Calculated properties

the gas-phase ion-pair formation e⁻ + SnCl2(OMe) → SnCl(OMe)⁺ + Cl⁻ + e⁻ by r2SCAN-D4//ωB97X-D3(BJ) (remark: not checked against measurements) => thermodynamic threshold (T = 0 K) 7.60 eV
gas-phase electron-impact dissociative ionization e + SeH(NH₂) → SeH⁺ + NH₂ + 2e by CCSD(T)//ωB97X-D3(BJ) (remark: not checked against measurements) => thermodynamic threshold (T = 0 K) 12.07 eV
gas-phase dissociative ionization e⁻ + Rh(hfac)(CO)2 → Rh(hfac)(CO)⁺ + CO + 2 e⁻, hfac: hexafluoroacetylacetonato by B2GP-PLYP-D3(BJ)//ωB97X-D3(BJ) (remark: not checked against measurements) => thermodynamic threshold (T = 0 K) 11.05 eV
process e⁻ + La(NH₂)₃ → La(NH₂)₂⁻ + NH₂ (DEA, gas phase) by PBE0-D3(BJ)//ωB97X-D3(BJ) (remark: not checked against measurements) => thermodynamic threshold (T = 0 K) 3.33 eV
gas-phase dissociative ionization e⁻ + Ir(C5Me5)(CO) → Ir(C5Me5)⁺ + CO + 2 e⁻ by r2SCAN-D4//ωB97X-D3(BJ) (remark: not checked against measurements; a ground state's spin is unsure) => thermodynamic threshold (T = 0 K) 8.97 eV
F⁻ production by DEA to gas-phase AsFCl₂ with AsCl₂ as the neutral fragment by ωB97M-V//ωB97X-D3(BJ) (remark: not checked against measurements) => thermodynamic threshold (T = 0 K) 1.18 eV
reaction HfCl₃(OAc)(g) + e⁻ → HfCl₂(OAc)⁻(g) + Cl(g) by B2GP-PLYP-D3(BJ)//ωB97X-D3(BJ) (remark: not checked against measurements) => thermodynamic threshold (T = 0 K) 4.14 eV
gas-phase dissociative ionization e⁻ + Te(iPr)F → Te(iPr) + F⁺ + 2 e⁻ by PBE0-D3(BJ)//ωB97X-D3(BJ) (remark: not checked against measurements; a structure keeps a stray imaginary mode) => thermodynamic threshold (T = 0 K) 20.91 eV
reaction SnF₂(NH₂)₂(g) + e⁻ → SnF(NH₂)₂⁻(g) + F(g) by CCSD(T)//ωB97X-D3(BJ) (remark: not checked against measurements) => thermodynamic threshold (T = 0 K) 2.35 eV
gas-phase electron-impact dissociative ionization e + ScOCl → ScCl⁺ + O + 2e by r2SCAN-D4//ωB97X-D3(BJ) (remark: not checked against measurements) => thermodynamic threshold (T = 0 K) 13.74 eV
gas-phase dissociative ionization e⁻ + triazole → C2H2N3 (SMILES C1=NC=N[N]1) + H⁺ + 2 e⁻, parent molecule: 1,2,4-triazole by r2SCAN-D4//ωB97X-D3(BJ) => thermodynamic threshold (T = 0 K) 18.16 eV
the gas-phase ion-pair formation e⁻ + GaH3(NH3) → GaH3⁻ + NH3⁺ + e⁻ by PBE0-D3(BJ)//ωB97X-D3(BJ) (remark: not checked against measurements) => thermodynamic threshold (T = 0 K) 10.50 eV
polar dissociation of an isolated SiH₃I molecule to SiH₃⁺ and I⁻ by electron impact by B2GP-PLYP-D3(BJ)//ωB97X-D3(BJ) (remark: not checked against measurements) => thermodynamic threshold (T = 0 K) 8.20 eV
gas-phase dissociative ionization e⁻ + MoCpBr → MoBr + Cp⁺ + 2 e⁻ by r2SCAN-D4//ωB97X-D3(BJ) (remark: not checked against measurements) => thermodynamic threshold (T = 0 K) 11.75 eV
the gas-phase dissociative electron attachment e⁻ + InH(OiPr) → In(OiPr) + H⁻ by r2SCAN-D4//ωB97X-D3(BJ) (remark: not checked against measurements) => thermodynamic threshold (T = 0 K) 0.35 eV
electron-induced loss of a singly charged fluorine cation from gas-phase TaF₄(OH) leaving neutral TaF₃(OH) and 2 free electrons by B2GP-PLYP-D3(BJ)//ωB97X-D3(BJ) (remark: not checked against measurements) => thermodynamic threshold (T = 0 K) 23.42 eV
gas-phase dissociative electron attachment e⁻ + Fe(OH)(Me-amd) → Fe(OH) + Me-amd⁻, Me-amd: N,N'-dimethylacetamidinato by ωB97M-V//ωB97X-D3(BJ) (remark: not checked against measurements; a ground state's spin is unsure) => thermodynamic threshold (T = 0 K) 2.49 eV
the gas-phase dissociative electron attachment e⁻ + Pt(cod) → Pt⁻ + cod, cod: 1,5-cyclooctadiene by PBE0-D3(BJ)//ωB97X-D3(BJ) (remark: not checked against measurements) => thermodynamic threshold (T = 0 K) 0.62 eV
gas-phase ion-pair formation e⁻ + CoEt(CO)3 → CoEt(CO)2⁻ (rearranged) + CO⁺ + e⁻ by B2GP-PLYP-D3(BJ)//ωB97X-D3(BJ) (remark: not checked against measurements; the double hybrid and the other functionals disagree) => thermodynamic threshold (T = 0 K) 16.15 eV
the gas-phase dissociative ionization e⁻ + MoMe(CO) → Mo(CO)⁺ + CH3 + 2 e⁻ by ωB97M-V//ωB97X-D3(BJ) (remark: not checked against measurements) => thermodynamic threshold (T = 0 K) 8.84 eV
ion-pair process e⁻ + Mo(CO)(NH₃) → [Mo(CO)]⁻ + [NH₃]⁺ + e⁻ (gas phase) by PBE0-D3(BJ)//ωB97X-D3(BJ) (remark: not checked against measurements; a ground state's spin is unsure) => thermodynamic threshold (T = 0 K) 10.44 eV
the gas-phase dissociative ionization e⁻ + BCl(OMe) → BCl⁺ + OCH3 + 2 e⁻ by ωB97M-V//ωB97X-D3(BJ) (remark: not checked against measurements) => thermodynamic threshold (T = 0 K) 13.93 eV
gas-phase dissociative electron attachment e⁻ + HfCp2 → HfCp + Cp⁻ by ωB97M-V//ωB97X-D3(BJ) (remark: not checked against measurements; a ground state's spin is unsure) => thermodynamic threshold (T = 0 K) 2.73 eV
reaction NiHCl(g) + e⁻ → NiCl⁻(g) + H(g) by B2GP-PLYP-D3(BJ)//ωB97X-D3(BJ) (remark: not checked against measurements; a ground state's spin is unsure) => thermodynamic threshold (T = 0 K) 1.21 eV